Compound  Space group  System  Theory  Remark  Strain along the (0001) plane normal [%]
CoNiSi4  R-3m  +1% biaxial strain in the (0001) plane  GGA-PBEsol  doubtful  -0.586
B2NP  R3m  +0.75% biaxial strain in the (0001) plane  GGA-PBE  -  -0.175
Mg2PCl  R3m  -2.4% biaxial strain in the (0001) plane  GGA-PBE  -  2.676
kalsilite (KAlSiO4)  P63  +1% biaxial strain in the (0001) plane  GGA-PBEsol  -  -0.303
ordered MoSe0.5Te1.5  P3m1  -1.5% biaxial strain in the (0001) plane  PBE+D3(BJ)  -  0.689
YGe2InTe5  P3m1  -1% biaxial strain in the (0001) plane  rev-vdW-DF2  -  0.810
ordered Cd0.25Hg0.25Zn0.5S  P3m1  +3% biaxial strain in the (0001) plane  r²SCAN  -  -2.107
ordered Ta0.5Nb0.5S0.5Se1.5  P3m1  +1.5% biaxial strain in the (0001) plane  PBE+D3(BJ)  -  -0.688
alpha-disodium disulfide  -  +2% biaxial strain in the (0001) plane  GGA-PBE  -  -0.602
InGaAl4Sb6  P3m1  +1.6% biaxial strain in the (0001) plane  GGA-PBE  -  -0.783
Ti5Al2C3 MAX phase  -  +3% biaxial strain in the (0001) plane  LDA  -  -1.439
ordered In0.25Ga0.75Sb  P3m1  +3% biaxial strain in the (0001) plane  GGA-PBEsol  -  -1.293
ordered InSe0.5S0.5  P-6m2  +0.8% biaxial strain in the (0001) plane  PBE+D3(BJ)  -  -0.559
β-trisilicon tetranitride  P63/m  +0.5% biaxial strain in the (0001) plane  GGA-PBEsol  -  -0.205
MoReS2Te2  P3m1  -3% biaxial strain in the (0001) plane  PBE+D3(BJ)  -  2.143
ordered Cd0.5Hg0.5Te  P3m1  -2% biaxial strain in the (0001) plane  GGA-PBEsol  -  1.601